Calculations on Mg dopant on the Al sublattice at the (101̄0)-plane 180° domain wall in wurtzite AlN (IDB* zigzag wall, q = -1, 185 Å² of wall per defect) with PBEsol on r²SCAN+rVV10 geometries (remark: not checked against measurements; uncorrected for its images' field, which can attract the wall) yield a defect–wall interaction energy, with attraction counted as positive of 0.086 eV and an absolute domain-to-domain energy difference of the defect of 0.000 eV.
Calculations on perovskite CaTiO3 with 1 Sc for Ti and 1 Ta for Ti in 8 formula units (lowest arrangement found, stress-free, space group P1) with DD-PBE0 on r²SCAN+rVV10 geometries (remark: not checked against measurements) yield a calculated energy band gap of 4.01 eV.
Calculations on gaseous SnMe3(NSi2H6) (name: (disilylamido)trimethyltin) with ωB97X-D3(BJ) yield a Hirshfeld partial charge on tin of 0.58 e, a charge per CH3 ligand (Hirshfeld) of -0.10 e and a Hirshfeld charge on the disilylamido ligand of -0.30 e.
Calculations on the Ga–C complex (Ga_Si–Cᵢ) in Si-I (charge-state-specific ground-state geometry) with DD-r²SCAN yield an algebraically smallest eigenvalue of Pij, the elastic dipole tensor, in the -1 charge state with EF at the valence-band edge (positive if the crystal expands) of -6.0 eV, an elastic dipole P_mid (intermediate eigenvalue, positive for outward expansion of the crystal), charge -1, EF = VBM of 6.5 eV and a largest principal value of the elastic dipole tensor in charge state -1 with the Fermi level at the VBM (positive for lattice expansion) of 17.9 eV.
With transition-state theory with Eckart tunneling on CCSD(T)//ωB97X-D3(BJ), we obtain for the gas-phase ligand exchange NiCl2 + Si2H6 → NiHCl + SiH3SiH2Cl (remark: not checked against measurements; its basis overbinds saddles with such heavy atoms, so the barrier is probably too low) a log10(k∞/cm³ molecule⁻¹ s⁻¹) at 100 °C of -18.8, a log10(k∞/cm³ molecule⁻¹ s⁻¹) at 200 °C of -17.7, a log10(k∞/cm³ molecule⁻¹ s⁻¹) at 300 °C of -17.0 and a log10(k∞/cm³ molecule⁻¹ s⁻¹) at 400 °C of -16.5.
Calculations on H occupying an interstitial site at an APB on the (110) plane of GaAs (space group #216) (translated along the interface relative to the ideal geometry, total charge +1) with PBEsol on rescaled r²SCAN geometries (VASP) (remark: not checked against measurements) yield a segregation energy for the most stable site in the planar fault, with negative values meaning binding of -0.638 eV.
With optB88-vdW//PBE0-D3(BJ), we obtain for the gas-phase reaction SiH3OCH(CH2N(CH3)2)(CH3) → SiHOCH(CH2N(CH3)2)(CH3) + H2 (remark: the same calculation in ωB97M-V missed its lab check on main-group barriers) an activation enthalpy at 298 K (one step) of 231.2 kJ mol⁻¹.
Calculations on the gas-phase dissociation GaF3(thf)⁻ (in loosely held pieces) → GaF2(thf) + F⁻ (thf: tetrahydrofuran) with ωB97M-V//ωB97X-D3(BJ) (remark: not checked against measurements) yield a dissociation energy (T = 0 K) of 3.03 eV.